{"compound": "HgZnTe2 (mercury zinc telluride)", "space_group": "I-42d", "method": "r2SCAN and r2SCAN+rVV10", "electronic part of the relative permittivity (εel)": 10.3, "phonon contribution to the static permittivity": 5.35, "RI": 3.22, "birefringence δ": 0.044, "normal-incidence reflectivity from ε∞": 0.276, "electronic polarisability [Å³ per formula unit]": 22.5}
{"compound": "SnNbF7 (tin niobium fluoride)", "space_group": "P21/m", "method": "hybrid DFT (HSE06)", "electronic part of the relative permittivity (εel)": 3.00, "RI": 1.73, "birefringence δ": 0.029, "normal-incidence reflectivity from ε∞": 0.072, "electronic polarisability [Å³ per formula unit]": 11.4}